| compound | space group | method | remark | formation energy per atom [eV atom⁻¹] |
|---|---|---|---|---|
| Cs4HBr3 | Cmmm | PBEsol | - | -1.46 |
| Sb2ScBiSe3Te3 | Pm | r2SCAN+D3(BJ) | - | -0.63 |
| Ga₂Al₃BSb₄As₂ | Cm, #8 | MACE-MPA-0 (machine-learned potential) | - | -0.07 |
| Hf₃Rh₂NiGa₃ | P-62m, #189 | SOGGA | doubtful: it includes the strain energy of another functional's geometry | -0.81 |